First-principles data

When Ti(N(CH3)2)2(C2H4)Cl adsorbed on Al-terminated γ-TiAl(110) is calculated with RPBE//rev-vdW-DF2 (remark: the same calculation in rev-vdW-DF2 missed its lab check), the formation energy relative to Ti(s), CH4(g), NH3(g), HCl(g) and H2(g) is 4.53 eV.

When F on O's site in amorphous In-Ga-Zn oxide (In:Ga:Zn = 1:1:4) (at an O site originally bonded to Ga at 1.82 Å, Zn at 1.89 Å, Zn at 1.92 Å, Fermi level at the conduction band minimum, against ½F2 and ½O2) is calculated with hybrid DFT (HSE06) (remark: a learned potential made the glass; not checked against measurements; one site in one model), the formation energy in charge state +1 is -0.58 eV and the formation energy in charge state -1 is 1.72 eV.

We ran optB88-vdW//rev-vdW-DF2 on Sc(cyclo[CCHCHCHCH]) adsorbed on Sc/Si-terminated ScSi(010) (axes c < a < b) (remark: the same calculation in rev-vdW-DF2 missed its lab check; the program warned about an electronic state) and found that its formation energy with Sc(s), CH4(g) and H2(g) as reference states is 4.66 eV.

We ran RPBE//rev-vdW-DF2 on W(CH3) on Si-terminated tetragonal WSi2(112) (remark: the same calculation in rev-vdW-DF2 missed its lab check) and found that its formation energy with W(s), CH4(g) and H2(g) as reference states is 1.05 eV.